DFT results

Compound, Space group, System, Method, Remark, Electronic density of states near the Fermi level (within about 0.2 eV) [states/eV per atom]
Ti3Ta2NbC6, C2/m, "(100)-oriented surface, slab thickness = 9.3 Å", GGA-PBE, -, 0.438
CaF2-type NiSi2, -, "(111)-oriented surface, slab thickness = 9.3 Å", GGA-PBEsol, -, 0.339
Au4Cu, R-3m, "(10-11)-oriented surface, slab thickness = 7.6 Å", GGA-PBE, -, 0.326
PtNiGeSi, P4mm, "(110)-oriented surface, slab thickness = 4.8 Å", LDA, -, 0.279
Nb2AsP, Imm2, "(010)-oriented surface, slab thickness = 5.1 Å", r²SCAN, -, 0.915
PbSiGe2, P3m1, "(11-20) surface, 10.6 Å film", r²SCAN+SOC, -, 0.308
WIrO4, Cmmm, "(100)-oriented surface, slab thickness = 13.2 Å", GGA-PBE, -, 0.502
B2 RuAl, Pm-3m, "(110) surface, 4.2 Å film", GGA-PBE, -, 1.559
beta-MoGe2, I4/mmm, "(110) surface, 9.4 Å film", GGA-PBEsol, -, 0.664
fcc Th, -, "(110)-oriented surface, slab thickness = 7.0 Å", r²SCAN+SOC, doubtful, 1.503
hcp Mg, -, -, LDA, "doubtful: the k-mesh, or the interpolation on it, may be too coarse", 0.431
PdSe2, Pa-3, "(010)-oriented surface, slab thickness = 9.4 Å", r²SCAN, doubtful, 0.449